Simulation summary

At the optB88-vdW level, the (0 0 1) facet of InMnI3 (space group #12) (slab thickness = 10.6 Å) (remark: not the ground state) shows a total magnetic moment per atom of 1.0 μB per atom.

According to MS-PBEl, cubic perovskite BaNbO3 (space group #221) (remark: doubtful) has a density of electronic states g(E) within roughly 0.4 eV on either side of the Fermi level of 0.287 states/eV per atom.

At the rev-vdW-DF2 level, Zr2SnTiTe8 (space group C2/m) shows a volume per atom of 31 Å3/atom.

According to LDA, Ir5In3 (space group #65) has a density of electronic states g(E) within roughly 0.4 eV on either side of the Fermi level of 0.932 states/eV per atom.

At the HISS level, YRu2Ga2B (space group #123) shows a density of electronic states g(E) within roughly 0.4 eV on either side of the Fermi level of 0.234 states/eV per atom.

At the r²SCAN level, the (0 1 0) facet of aluminum telluride (space group #9) (slab thickness = 19.0 Å) shows a conduction band minimum below the vacuum level of 3.9 eV.

At the PBEsol level, the (0001) facet of FeCu2Al4 (space group #166) (slab thickness = 19.7 Å) shows a surface energy per unit area of 1.6 J/m2.

According to r²SCAN, a Ge-for-Al substitution in MgV4AlC2 (space group #187) (on 1 of 4 sublattice sites) has a density of electronic states g(E) within roughly 0.4 eV on either side of the Fermi level of 0.633 states/eV per atom.

At the rMS-RPBEl level, a Se-for-Mo substitution in cubic BaMoO3 (doped with 12.5% selenium) shows a density of electronic states g(E) within roughly 0.4 eV on either side of the Fermi level of 0.372 states/eV per atom.

According to mBEEF, the (100) surface of Pd3Ag8 (space group C2/m) (8.6 Å film) has a density of electronic states g(E) within roughly 0.2 eV on either side of the Fermi level of 0.245 states/eV per atom.

According to HSE06, a sheet of ScAlCl6 (space group R3) (1 layer) has an ionisation energy of 9.0 eV.

At the LDA level, the (10-10) surface of Y3ZnGa2 (space group P-3m1) (12.9 Å film) shows a density of electronic states g(E) within roughly 0.2 eV on either side of the Fermi level of 0.751 states/eV per atom.

According to r²SCAN, Ti2Ge (space group #140) has a length of lattice vector a of 6.178 angstrom, a c-axis lattice parameter of 5.076 angstrom, a crystallographic density Dx of 5.772 g cm⁻³, an average nearest-neighbor distance of 2.616 angstrom and a shortest interatomic contact of 2.538 angstrom.

According to HSE06, Cs2Ca2H2Cl3F (space group Fmmm) has a calculated electronic band gap of 4.6 eV.

According to HSE06, a neutral Fe vacancy in ThFe4P12 (space group Im-3) (34-atom cell, from the pure elements) (remark: doubtful: it includes the strain energy of another functional's geometry) has an E_f of 4.8 eV.

At the MACE-MPA-0 (machine-learned potential) level, a neutral Zr vacancy (site 2 of 3) in Zr8CO3 (space group #12) (36-atom supercell, referenced to the pure elements) shows an E_f of 2.1 eV.

According to HSE06, PdCr2Te4 (space group #141) has a max. atomic spin moment ms of 3.237 μB.

At the r²SCAN level, HfNb2TiO8 (space group #44) shows a volume per atom of 12 Å3/atom.

At the HSE06 level, the (001) surface of Ti5VRh6 (space group Immm) (12.1 Å film) shows a work function φ of 4.3 eV.

According to HSE06, a Bi-for-Te substitution (next to 4 Hg) in MgCd2Hg2Te5 (space group #22) (on 1 of 15 sublattice sites) has a ΔE_sub of 1.7 eV.

According to PBEsol, the (1 1 0) facet of Sc4RuPd3 (space group #123) (slab thickness = 9.1 Å) has a work function φ of 3.9 eV.

At the SevenNet-0 (machine-learned potential) level, Mn2Fe4GeGa (space group Amm2) shows a compression modulus of 93 GPa.

At the r²SCAN level, neutral antisite Pt on the Ir sublattice in Sr6IrPt (space group #163) (32-atom simulation cell) shows a mean radial shift ⟨Δr⟩ of the defect's first neighbours (negative if inward) of 0.053 angstrom and a displacement d_max of the most displaced host atom of 0.054 angstrom.

According to r²SCAN, neutral C at an interstitial site in titanium monotelluride (space group #129) (32-atom simulation cell) has a density of electronic states g(E) within roughly 0.4 eV on either side of the Fermi level of 0.699 states/eV per atom.

According to r²SCAN, Ni2AuCuN (space group #123) has a length of lattice vector a of 3.778 angstrom, a c-axis lattice parameter of 3.938 angstrom, a crystallographic density Dx of 11.58 g cm⁻³, an average nearest-neighbor distance of 2.062 angstrom and a mean interatomic distance between nickel and its 2 nearest neighbouring atoms of 1.889 angstrom.

According to PBEsol0, wurtzite indium antimonide has a calculated electronic band gap of 1.1 eV. Experimentally, InSb (ZnS type, F-43m) has a band gap of 0.17 eV (298 K).

At the HSE06+D3(BJ) level, ZrNb2Te6 (space group #12) (remark: doubtful: it includes the strain energy of another functional's geometry) shows a formation energy per atom of -0.6 eV per atom.

At the r²SCAN level, PdNi (space group #156) shows a total magnetic moment per atom of 0.5 μB per atom.

According to vdW-DF-cx, neutral antisite Pt on the Al sublattice in MgPt6Al (space group #123) (32-atom supercell, referenced to the pure elements) (remark: doubtful: it includes the strain energy of another functional's geometry) has an E_f of 3.2 eV.

According to PBEsol, the (1 0 0) facet of RuCoNiAl (space group #119) (slab thickness = 3.6 Å) has a work function φ of 4.6 eV.

At the r²SCAN level, N substituting for C in Ti4In2CO (space group P-3m1) (1 in 4) shows a density of electronic states g(E) within roughly 0.4 eV on either side of the Fermi level of 0.548 states/eV per atom.

At the HSE06 level, a Cu-for-Si substitution in lutetium pyrosilicate (space group #12) (on 1 of 6 sublattice sites) shows a length of lattice vector a of 6.796 angstrom, a b-axis lattice constant of 8.906 angstrom, a c-axis lattice parameter of 4.768 angstrom, an average distance from the impurity site to the 4 nearest atoms of 1.781 angstrom and a ΔV/V (per-atom volumes) of 1.559 %.